Computed values

| compound | symmetry | case | observed | theory | work function [eV] |
|---|---|---|---|---|---|
| cubic zirconium monocarbide(1 0 0) slab | - | - | ZrC (Fm-3m): work function 3.8 eV | r2SCAN | 4.10 |
| rhombohedral MnCo2Ga4(01-12) slab | R-3m | - | - | r2SCAN | 4.31 |
| Ti4CO5 | C2/m | (100) surface | - | r2SCAN | 3.35 |
| tetragonal Ta4NiGa(1 1 1) slab | P4/mcc | ISPIN = 1 | - | r2SCAN | 4.08 |
| hexagonal Mo2Mn3Si(10-12) slab | P6_3/mmc | - | - | r2SCAN | 3.90 |
| hexagonal BaRh3Sn2(10-11) slab | P6/mmm | - | - | r2SCAN | 3.96 |
| C11b FeAl2(0 0 1) slab | - | - | - | r2SCAN | 3.32 |
| Ti4Ni4Ge7 | I4/mmm | (411) surface, no spin | - | PBEsol | 4.63 |